- WTaAgO6 [P-31c]: r2SCAN O 2p orbital occupancy per atom 4.8, O 2p-band center vs. VBM (occupied states) -3.95 eV
- Rb3Mg2CdCl9 [P-3m1]: r²SCAN+rVV10 nearest-neighbour bond length d(Mg–Cl) 2.48 Å, nearest-neighbour bond length d(Cd–Cl) 2.59 Å, nearest-neighbour bond length d(Rb–Cl) 3.55 Å